DFT results

| compound | symmetry | system | theory | calculated energy gap [eV] | experiment |
|---|---|---|---|---|---|
| Al3Ga5P8 | R3m | - | vdW-DF | 1.62 | - |
| As5Ga3In2 | I-4m2 | on the lattice of In2Ga3Sb5 | hybrid DFT (HSE06) | 0.00 | Ga0.6In0.4As (alloy, F-43m): band gap = 0.9 eV (polycrystal, direct, n-type, extrapolated to 0 K, optical absorption) |